First-principles data

At the optB88-vdW level, NbWS4 in Cm (-4.5% uniaxial strain along [010]) shows a DOS within ~0.2 eV of E_F of 0.534 states/eV per atom, an energy difference ΔE with respect to the unstrained lattice of 25.92 meV per atom and a uniaxial stress (tension positive) of -9.973 GPa.
At the DFT (LDA) level, Bi2SbTe3 in P-3m1 (remark: doubtful) shows a DOS within ~0.2 eV of E_F of 0.631 states/eV per atom.